The (010) face of Bi3SbTe2 (space group C2/c) (7.0 Å thick) was studied in DFT (PBEsol), where its average distance from each atom to its closest neighbor equals 3.046 Å, its film thickness t from the outermost nuclear positions equals 4.557 Å and its minimum nearest-neighbour distance equals 2.988 Å.
Within r2SCAN+SOC, PdAg4Sn (space group C2/m) (remark: doubtful: it includes the strain energy of another functional's geometry) is found to have an enthalpy of formation of -0.07 eV/atom.
The (110) face of Co3Zn (space group P4/mmm) (8.9 Å thick) was studied in DFT (r2SCAN), where its computed energy band gap equals 0.00 eV.
The (010) face of InGa2AsSb2 (space group Cm) (6.5 Å thick) was studied in GAM, where its ionization potential (IP) equals 4.61 eV.
Within hybrid DFT (HSE06), a thin film exposing the (100) face of ZrMo4 (approximately 7 Å thick, {210} in cubic notation, with tungsten replacing the outermost molybdenum) is found to have a computed energy band gap of 0.00 eV.
Pt8CuAg (space group P4/m) was studied in MACE-MPA-0 (machine-learned potential), where its bulk elastic modulus equals 213 GPa.
The (11-20) face of Y2ScN3 (space group P-3m1) (10.0 Å thick) was studied in DFT (LDA) (remark: doubtful: it includes the strain energy of another functional's geometry), where its surface energy equals 2.40 J/m².
Within DFT (PBEsol), the (110) face of MnFe2Ni (space group P4mm) (5.2 Å thick) (remark: doubtful) is found to have a DOS within ~0.2 eV of E_F of 1.192 states/eV per atom and a spin polarization near E_F of -38.30 %.
Within r2SCAN+D3(BJ)-ATM, a neutral Ga-on-Se antisite defect (Ga_Se) (site 3 of 3) in In3GaTeSe3 (space group Pmn21) (32-atom supercell, referenced to the pure elements) (remark: doubtful: it includes the strain energy of another functional's geometry) is found to have an E_f of 3.20 eV.
In2SnGeTe4 (space group P2/m) was studied in HSE12s+SOC, where its DOS within ~0.4 eV of E_F equals 0.344 states/eV per atom.
Within BEEF-vdW, Ga on the Sn site (Ga_Sn) in EuCdSn (space group P63mc) (1/12 substitution) (remark: doubtful) is found to have a DOS within ~0.4 eV of E_F of 2.225 states/eV per atom.
Within hybrid DFT (HSE06), Zn on the Ga site (Zn_Ga) (site 3 of 3) in LaGa3 (space group C2/m) (1/24 substitution) (remark: doubtful: it includes the strain energy of another functional's geometry) is found to have an energy of substitution of 0.03 eV.
Within PET-OMat-S (machine-learned potential), Co substituting for V in AlB2-type VB2 (space group P6/mmm) (1 in 8) is found to have an energy of substitution of 2.53 eV.
Within DFT (PBEsol), Li on the Cu site (Li_Cu) (14-fold site) in Cu17In2 (space group R-3m) (1/34 substitution) is found to have an energy of substitution of -0.48 eV.
A neutral Au vacancy (V_Au) (site 2 of 3) in Hf3Au5 (space group P4/mmm) (supercell size: 32 atoms, chemical potential limit: Au-rich) was studied in DFT (PBEsol), where its E_f equals 1.88 eV.
BaLaPt8B2 (space group P6/mmm) was studied in DFT (r2SCAN), where its a equals 5.577 Å and its c lattice constant equals 7.605 Å.
Si on the As site (Si_As) (4-fold site) in YCuAs2 (space group C2/m) (1/16 substitution) was studied in PET-OMat-S (machine-learned potential) (remark: doubtful: the cells may differ in a second way, such as a distortion that only some of them made, so their differences needn't come from the stated change), where its energy of substitution equals 0.94 eV.
Within hybrid DFT (HSE06), a neutral Co vacancy (V_Co) (next to 10 Co and 2 Rh) in RhCo8 (space group I4/mmm) (27-atom supercell) (remark: doubtful: the cells may be in different spin or electronic states, so their differences needn't come from the stated change) is found to have a DOS within ~0.4 eV of E_F of 0.320 states/eV per atom, a spin polarization near E_F of -26.02 %, a total spin magnetic moment of the cell of 47.55 μ_B and a maximum site-projected spin moment of 2.199 μ_B.
Within AM05, the (100) face of SrMg2InSn (space group I4mm) (11.7 Å thick) (remark: doubtful: it includes the strain energy of another functional's geometry) is found to have a surface energy of 0.86 J/m².
Within PET-OMAD-S (machine-learned potential), a neutral Au vacancy (V_Au) (site 6 of 7) in Pt2Au13 (space group P-1) (supercell size: 30 atoms, chemical potential limit: Au-rich) is found to have an E_f of 0.78 eV.
The (100) face of ScZrIn (space group I4mm) (4.9 Å thick) was studied in hybrid DFT (HSE06), where its DOS within ~0.2 eV of E_F equals 0.924 states/eV per atom.
The (311) surface of NbRh3 (space group Pm-3m) (5.8 Å film) was studied in hybrid DFT (HSE06), where its work function equals 4.15 eV.
Within optB88-vdW, Hf3Se2 (space group I4/mmm) is found to have a volume of 21.9 Å³/atom.
The (100) face of Na4InBr5 (space group I4/m) (4.8 Å thick) was studied in r2SCAN+D4, where its ionization potential (IP) equals 4.65 eV.
A neutral P-on-Sb antisite defect (P_Sb) in Ga3AlP3Sb (space group Pmm2) (32-atom supercell, referenced to the pure elements) was studied in mBEEF (remark: doubtful: it includes the strain energy of another functional's geometry), where its E_f equals -0.75 eV.
Within HSE12, the (100) face of YTiGe (space group I4/mmm) (8.0 Å thick) (remark: doubtful: it includes the strain energy of another functional's geometry) is found to have a surface energy of 1.70 J/m².
Within DFT (r2SCAN), ZnVAlO4 (space group Imma) is found to have a DOS within ~0.4 eV of E_F of 0.197 states/eV per atom, a spin polarization near E_F of 100 % and a maximum site-projected spin moment of 1.643 μ_B.
Within DFT (r2SCAN), Li2SiSe2S (space group Cmc21) is found to have an enthalpy of formation of -1.06 eV/atom.
The (10-10) face of Sc2ZnAl3 (space group P63/mmc) (13.8 Å thick) was studied in hybrid DFT (HSE06), where its DOS within ~0.2 eV of E_F equals 0.575 states/eV per atom.
Within optB86b-vdW, the (001) face of hafnium monoboride (HfB) (space group Cmcm) (9.6 Å thick) is found to have a work function of 3.52 eV.
Y2Zn2In (space group P4/mbm) was studied in HSE03, where its DOS within ~0.4 eV of E_F equals 0.606 states/eV per atom.
Within DFT (r2SCAN), As on the Pd site (As_Pd) in PdNiGe (space group P4/nmm) (1/8 substitution) is found to have an a of 3.683 Å, a c lattice constant of 6.121 Å, a mean dopant–neighbour distance over the 13 closest atoms of 2.870 Å and a volume change per atom of 2.549 %.